PBEsol gives ScTiCo₄ (space group No. 216) a calculated band gap of 0.00 eV. PBEsol predicts that ordered BaZr₀.₅Ti₀.₅O₃ (space group No. 38) has a lattice parameter a of 8.082 Å, a lattice parameter b of 5.834 Å, a unit-cell edge length c of 5.866 Å, a crystallographic density D_x of 6.120 g/cm^3 and a mean nearest-neighbor separation of 2.125 Å. vdW-DF2 predicts that Zn₃S₂Se (space group No. 156) (pressurized to 4 GPa) has an average volume per atom of 21.9 Å³/atom. PBE0@PBE predicts that WMo3S6Se2 (space group Cm) (at 4 GPa) has a calculated direct gap E_g,dir of 2.572 eV.